Relaxed structures from a DFT study of these cases:
- H2 adsorbed on a full inhibitor layer of diethyl sulfide (bound by Et2S → C2H5S* + C2H5*; 2.2 per nm²) on bare TiN(100)
- the reaction C2H5S* + H2 → C2H6S + H* at a full inhibitor layer of diethyl sulfide (bound by Et2S → C2H5S* + C2H5*; 2.2 per nm²) on bare TiN(100)

They can include metastable forms and reference structures, such as a clean host or a free molecule. Learned potentials proposed many of the starting structures, and made any amorphous part.

A slab (C16H40N80S4Ti80), relaxed in r2SCAN+rVV10 with the first 80 atoms held:
220
Lattice="13.3585 0 0 0 13.3585 0 0 0 27.5" pbc="T T F"
N 0 0 6
N 6.679 0 6
Ti 4.676 0.668 6
Ti 11.355 0.668 6
N 2.672 1.336 6
N 9.351 1.336 6
Ti 0.668 2.004 6
Ti 7.347 2.004 6
N 5.343 2.672 6
N 12.023 2.672 6
Ti 3.34 3.34 6
Ti 10.019 3.34 6
N 1.336 4.008 6
N 8.015 4.008 6
Ti 6.011 4.676 6
Ti 12.691 4.676 6
N 4.008 5.343 6
N 10.687 5.343 6
Ti 2.004 6.011 6
Ti 8.683 6.011 6
N 0 6.679 6
N 6.679 6.679 6
Ti 4.676 7.347 6
Ti 11.355 7.347 6
N 2.672 8.015 6
N 9.351 8.015 6
Ti 0.668 8.683 6
Ti 7.347 8.683 6
N 5.343 9.351 6
N 12.023 9.351 6
Ti 3.34 10.019 6
Ti 10.019 10.019 6
N 1.336 10.687 6
N 8.015 10.687 6
Ti 6.011 11.355 6
Ti 12.691 11.355 6
N 4.008 12.023 6
N 10.687 12.023 6
Ti 2.004 12.691 6
Ti 8.683 12.691 6
Ti 0 0 8.112
Ti 6.679 0 8.112
N 4.676 0.668 8.112
N 11.355 0.668 8.112
Ti 2.672 1.336 8.112
Ti 9.351 1.336 8.112
N 0.668 2.004 8.112
N 7.347 2.004 8.112
Ti 5.343 2.672 8.112
Ti 12.023 2.672 8.112
N 3.34 3.34 8.112
N 10.019 3.34 8.112
Ti 1.336 4.008 8.112
Ti 8.015 4.008 8.112
N 6.011 4.676 8.112
N 12.691 4.676 8.112
Ti 4.008 5.343 8.112
Ti 10.687 5.343 8.112
N 2.004 6.011 8.112
N 8.683 6.011 8.112
Ti 0 6.679 8.112
Ti 6.679 6.679 8.112
N 4.676 7.347 8.112
N 11.355 7.347 8.112
Ti 2.672 8.015 8.112
Ti 9.351 8.015 8.112
N 0.668 8.683 8.112
N 7.347 8.683 8.112
Ti 5.343 9.351 8.112
Ti 12.023 9.351 8.112
N 3.34 10.019 8.112
N 10.019 10.019 8.112
Ti 1.336 10.687 8.112
Ti 8.015 10.687 8.112
N 6.011 11.355 8.112
N 12.691 11.355 8.112
Ti 4.008 12.023 8.112
Ti 10.687 12.023 8.112
N 2.004 12.691 8.112
N 8.683 12.691 8.112
N 6.676 0.005 10.249
Ti 4.699 0.642 10.231
Ti 11.355 0.67 10.216
N 2.676 1.332 10.238
N 9.34 1.332 10.246
Ti 0.648 1.998 10.213
Ti 7.32 1.987 10.227
Ti 3.354 3.346 10.211
Ti 10.05 3.353 10.233
N 1.331 4.016 10.247
N 8.021 4.001 10.239
Ti 6 4.674 10.203
Ti 12.657 4.676 10.247
Ti 2.026 6.032 10.241
Ti 8.735 6.003 10.215
N 6.688 6.689 10.237
Ti 4.637 7.345 10.218
N 2.674 8.022 10.248
N 9.354 8.015 10.244
Ti 0.683 8.672 10.238
Ti 7.354 8.727 10.225
N 5.343 9.356 10.248
Ti 3.342 10.021 10.241
Ti 10.022 10.008 10.222
Ti 12.688 11.344 10.235
Ti 5.999 11.384 10.24
N 4.001 12.022 10.245
N 10.674 12.021 10.246
Ti 2.011 12.678 10.225
Ti 8.628 12.661 10.231
N 5.34 2.67 10.267
N 12.024 2.665 10.272
N 4.008 5.342 10.256
N 10.695 5.346 10.251
N 0.007 6.672 10.252
Ti 11.367 7.35 10.256
N 12.029 9.345 10.265
N 1.334 10.683 10.252
N 8.007 10.686 10.263
N 13.355 13.354 10.26
Ti 2.674 1.317 12.226
Ti 9.332 1.327 12.24
Ti 1.355 4.008 12.243
Ti 8.031 4.013 12.236
Ti 6.687 6.679 12.202
Ti 10.681 12.006 12.236
N 11.286 0.633 12.264
N 4.666 0.679 12.349
N 0.718 2.028 12.251
N 7.343 2.037 12.325
Ti 5.321 2.734 12.348
N 3.299 3.311 12.255
N 6.069 4.699 12.25
N 8.677 6.022 12.322
Ti 0.003 6.685 12.279
N 4.698 7.331 12.319
Ti 9.358 8.015 12.251
N 0.7 8.664 12.31
N 7.337 8.667 12.326
Ti 5.345 9.347 12.26
N 3.338 10.03 12.33
N 10.025 10.009 12.304
Ti 1.314 10.688 12.264
N 1.978 12.696 12.328
N 8.673 12.687 12.339
Ti 13.339 0.026 12.372
Ti 12.039 2.625 12.369
N 10.023 3.313 12.358
N 12.696 4.661 12.392
Ti 4.034 5.328 12.372
N 2.02 6.007 12.388
N 11.356 7.351 12.375
N 5.991 11.364 12.367
N 12.683 11.381 12.35
Ti 6.659 0.022 12.516
Ti 10.677 5.318 12.514
Ti 2.704 8 12.514
Ti 12.031 9.366 12.469
Ti 8.011 10.682 12.489
Ti 3.99 12.015 12.533
H 12.534 6.607 14.448
S 12.94 1.295 14.54
H 8.737 1.493 14.54
H 4.798 9.582 14.511
C 6.85 0.366 14.624
H 1.916 3.076 14.57
H 8.688 3.752 14.604
S 4.836 4.309 14.571
C 3.089 8.198 14.639
C 3.698 12.178 14.65
H 2.339 0.525 14.69
H 1.846 4.868 14.739
C 10.33 5.207 14.653
H 8.068 8.095 14.691
H 9.744 8.753 14.682
H 0.808 7.315 14.779
S 12.418 9.767 14.814
H 10.919 0.055 14.906
H 6.155 1.181 14.861
H 8.171 5.43 14.881
H 5.229 7.877 14.854
S 8.098 10.493 14.862
H 2.936 11.434 14.921
H 4.055 0.945 14.951
H 11.123 4.554 15.044
C 4.485 8.658 15.036
H 2.335 8.906 15.011
C 8.235 0.7 15.136
C 8.962 4.704 15.093
H 10.503 6.202 15.083
H 2.887 7.23 15.117
H 4.632 11.855 15.127
H 6.479 12.827 15.132
H 8.874 13.175 15.136
C 3.284 0.196 15.152
C 2.08 3.924 15.243
C 13.198 7.048 15.202
C 8.75 8.817 15.158
C 11.721 0.412 15.559
C 3.503 3.938 15.777
C 12.526 8.252 15.84
H 0.004 6.259 15.941
H 12.223 12.887 15.961
H 1.36 3.794 16.055
H 4.575 8.94 16.091
H 3.085 0.224 16.231
H 8.235 1.108 16.154
H 3.744 2.978 16.238
H 8.891 4.48 16.165
H 11.52 7.988 16.169
H 10.657 2.163 16.256
H 3.597 4.703 16.55
C 8.879 8.519 16.642
C 11.172 1.292 16.667
H 13.087 8.553 16.727
H 9.23 7.495 16.798
H 7.913 8.629 17.137
H 9.583 9.208 17.112
H 10.464 0.734 17.283
H 11.98 1.65 17.308

A slab (C14H36N80S3Ti80), relaxed in r2SCAN+rVV10 with the first 80 atoms held:
213
Lattice="13.3585 0 0 0 13.3585 0 0 0 27.5" pbc="T T F"
N 0 0 6
N 6.679 0 6
Ti 4.676 0.668 6
Ti 11.355 0.668 6
N 2.672 1.336 6
N 9.351 1.336 6
Ti 0.668 2.004 6
Ti 7.347 2.004 6
N 5.343 2.672 6
N 12.023 2.672 6
Ti 3.34 3.34 6
Ti 10.019 3.34 6
N 1.336 4.008 6
N 8.015 4.008 6
Ti 6.011 4.676 6
Ti 12.691 4.676 6
N 4.008 5.343 6
N 10.687 5.343 6
Ti 2.004 6.011 6
Ti 8.683 6.011 6
N 0 6.679 6
N 6.679 6.679 6
Ti 4.676 7.347 6
Ti 11.355 7.347 6
N 2.672 8.015 6
N 9.351 8.015 6
Ti 0.668 8.683 6
Ti 7.347 8.683 6
N 5.343 9.351 6
N 12.023 9.351 6
Ti 3.34 10.019 6
Ti 10.019 10.019 6
N 1.336 10.687 6
N 8.015 10.687 6
Ti 6.011 11.355 6
Ti 12.691 11.355 6
N 4.008 12.023 6
N 10.687 12.023 6
Ti 2.004 12.691 6
Ti 8.683 12.691 6
Ti 0 0 8.112
Ti 6.679 0 8.112
N 4.676 0.668 8.112
N 11.355 0.668 8.112
Ti 2.672 1.336 8.112
Ti 9.351 1.336 8.112
N 0.668 2.004 8.112
N 7.347 2.004 8.112
Ti 5.343 2.672 8.112
Ti 12.023 2.672 8.112
N 3.34 3.34 8.112
N 10.019 3.34 8.112
Ti 1.336 4.008 8.112
Ti 8.015 4.008 8.112
N 6.011 4.676 8.112
N 12.691 4.676 8.112
Ti 4.008 5.343 8.112
Ti 10.687 5.343 8.112
N 2.004 6.011 8.112
N 8.683 6.011 8.112
Ti 0 6.679 8.112
Ti 6.679 6.679 8.112
N 4.676 7.347 8.112
N 11.355 7.347 8.112
Ti 2.672 8.015 8.112
Ti 9.351 8.015 8.112
N 0.668 8.683 8.112
N 7.347 8.683 8.112
Ti 5.343 9.351 8.112
Ti 12.023 9.351 8.112
N 3.34 10.019 8.112
N 10.019 10.019 8.112
Ti 1.336 10.687 8.112
Ti 8.015 10.687 8.112
N 6.011 11.355 8.112
N 12.691 11.355 8.112
Ti 4.008 12.023 8.112
Ti 10.687 12.023 8.112
N 2.004 12.691 8.112
N 8.683 12.691 8.112
N 6.678 -0.001 10.243
Ti 4.695 0.619 10.217
Ti 11.353 0.672 10.217
N 2.679 1.334 10.242
N 9.345 1.333 10.244
Ti 0.652 1.996 10.207
Ti 7.335 1.98 10.217
N 5.344 2.67 10.239
Ti 3.345 3.337 10.228
Ti 10.043 3.364 10.236
N 1.335 4.018 10.246
N 8.02 4.002 10.246
Ti 6.029 4.711 10.22
Ti 12.665 4.673 10.242
N 4.009 5.345 10.241
Ti 2.011 6.049 10.227
Ti 8.7 6.012 10.229
N 0 6.675 10.25
N 6.685 6.687 10.226
Ti 4.67 7.351 10.226
N 2.678 8.025 10.243
Ti 0.675 8.675 10.233
Ti 7.34 8.682 10.24
Ti 3.338 10.021 10.239
Ti 10.013 10.008 10.223
Ti 12.689 11.346 10.233
Ti 6.01 11.375 10.238
N 4.002 12.015 10.246
N 10.675 12.02 10.245
Ti 2.011 12.69 10.231
Ti 8.632 12.662 10.225
N 12.021 2.668 10.271
N 10.688 5.346 10.251
Ti 11.362 7.344 10.255
N 9.353 8.013 10.251
N 12.023 9.346 10.265
N 5.343 9.358 10.256
N 1.332 10.688 10.253
N 8.007 10.675 10.261
N 13.355 13.357 10.262
Ti 2.681 1.338 12.245
Ti 9.335 1.329 12.238
N 0.726 2.037 12.239
Ti 5.345 2.683 12.221
Ti 1.353 4.009 12.228
Ti 4.013 5.344 12.238
Ti 10.682 12.007 12.233
N 11.289 0.635 12.269
N 4.676 0.671 12.326
N 7.346 2.026 12.31
Ti 8.018 4.015 12.252
N 8.678 6.011 12.319
Ti 0.004 6.685 12.278
N 4.679 7.339 12.307
Ti 9.352 8.012 12.265
N 0.7 8.667 12.298
N 7.337 8.673 12.314
Ti 5.343 9.345 12.276
N 3.331 10.035 12.324
N 10.025 10.008 12.307
Ti 1.308 10.693 12.266
N 12.682 11.388 12.343
N 1.976 12.703 12.324
N 8.675 12.682 12.33
Ti 13.339 0.036 12.371
Ti 12.037 2.631 12.37
N 3.349 3.341 12.388
N 10.024 3.313 12.356
N 6.012 4.663 12.356
N 12.7 4.662 12.385
N 2.015 6.011 12.378
Ti 6.673 6.659 12.419
N 11.354 7.35 12.375
N 5.995 11.362 12.368
Ti 6.67 0.004 12.504
Ti 10.686 5.315 12.518
Ti 2.691 8.019 12.517
Ti 12.03 9.364 12.459
Ti 8.014 10.681 12.498
Ti 3.991 12.024 12.522
H 6.649 6.648 14.167
H 12.511 6.647 14.439
S 12.964 1.37 14.527
H 8.765 1.462 14.528
H 8.273 8.089 14.548
H 4.678 9.733 14.489
C 6.863 0.359 14.614
H 2.354 0.624 14.597
H 8.835 3.639 14.641
C 3.067 8.249 14.63
C 3.681 12.245 14.635
C 10.367 5.196 14.653
H 0.823 7.277 14.744
H 5.229 8.064 14.836
H 9.893 8.88 14.755
S 12.493 9.792 14.792
H 4.067 1.007 14.937
H 6.177 1.181 14.857
H 8.201 5.293 14.863
S 8.102 10.467 14.857
H 2.908 11.514 14.911
H 10.949 0.141 14.954
H 11.202 4.598 15.043
C 4.435 8.793 15.018
H 2.269 8.915 14.99
C 3.272 0.276 15.102
C 8.255 0.673 15.122
C 9.031 4.621 15.104
H 10.484 6.208 15.065
H 2.912 7.276 15.117
C 8.857 8.827 15.12
H 4.602 11.927 15.137
H 6.48 12.828 15.128
H 8.881 13.14 15.113
C 13.209 7.053 15.181
C 11.746 0.537 15.59
C 12.601 8.284 15.833
H 13.352 6.256 15.916
H 12.253 13.039 16.039
H 8.267 1.075 16.142
H 4.51 9.084 16.073
H 3.016 0.321 16.167
H 10.664 2.312 16.195
H 8.974 4.431 16.184
H 11.599 8.056 16.202
C 8.833 8.426 16.586
C 11.189 1.47 16.651
H 9.259 7.426 16.712
H 13.205 8.578 16.693
H 7.808 8.406 16.957
H 9.406 9.13 17.19
H 10.489 0.937 17.297
H 11.992 1.871 17.271
